Computed values

crystal  symmetry  system  experiment  method  result
(110)-oriented B2 LuCd surface  -  thickness t = 10.2 Å  -  HSE  DOS within ~0.2 eV of E<sub>F</sub> 0.842 states/eV per atom
(11-20)-oriented trigonal Ni<sub>3</sub>Ga<sub>2</sub>Al surface  #164  thickness t = 8.1 Å  -  r2SCAN+rVV10  computed energy gap 0.00 eV
tetragonal Hf<sub>3</sub>TaFe<sub>4</sub>  #123  neutral hafnium monovacancy (VHf) (site 1 of 2), pure-element reservoirs, 32-atom supercell  -  PET-OMat-S (machine-learned potential)  energy of formation 3.76 eV
chalcopyrite MgSiP<sub>2</sub>  -  tantalum on the magnesium site (TaMg), 1 in every 10 substituted  undoped MgSiP2 (chalcopyrite, I-42d): band gap = 2.03 eV  mBJ  computed width of the largest electronic gap close to E<sub>F</sub> 1.427 eV; computed energy separation between the highest filled and lowest empty states 0.181 eV